Calculated properties

formula & space group & case & functional & remark & result \\
\hline
Sr5Cu2O8 & I4/mmm, tetragonal & Pb_Sr center (site 2 of 2), 1 out of 15 & OFR2 & - & calculated max. energy gap near E_F 0.298 eV; calculated energy gap between occupied and unoccupied states 0.298 eV \\
MnRuNiGa & F-43m, cubic & - & OFR2 & doubtful: it includes the strain energy of another functional's geometry & E_f -0.3 eV per atom \\
SrLa2AlO & P4/mmm, tetragonal & neutral La_i center, 30-atom supercell & DFT-PBEsol & - & density of states within about 0.4 eV of the Fermi energy 0.619 states/eV per atom \\
LiSnAs & R-3m & - & N12 & - & arithmetic mean of the Voigt and Reuss shear moduli 25.13 GPa; VRH Young's modulus 61.98 GPa; elastic stiffness constant C11 80.17 GPa; elastic stiffness constant C12 33.19 GPa; elastic stiffness constant C13 21.43 GPa \\
(100) AgInGeO4 surface & I-4, tetragonal & thickness t = 13.5 Å & hybrid DFT (HSE06) & - & EA 6.0 eV \\
(100) ZnAl surface & P4/nmm, tetragonal & thickness t = 12.7 Å & HISS & - & workfunction 4.0 eV \\
Zr3Mo3N4 & R32 & Hf substituting for Zr, 1 in 12 & r2SCAN-L & - & density of states within about 0.4 eV of the Fermi energy 0.506 states/eV per atom \\
iron disilicide (FeSi2) & Cmce, orthorhombic & Ir_Si center (site 2 of 2), 1 out of 16 & DFT-PBEsol & - & substitutional energy 2.2 eV \\